Calculated properties

1. S substituting for Sc at the Σ11 (113)[1-10] symmetric tilt grain boundary in L12 Al3Sc, 0.9 solute atoms per nm²: DFT-PBEsol (remark: not checked against measurements) minimum E<sub>seg</sub> with respect to an equivalent bulk Al<sub>3</sub>Sc site (negative if bound) -1.41 eV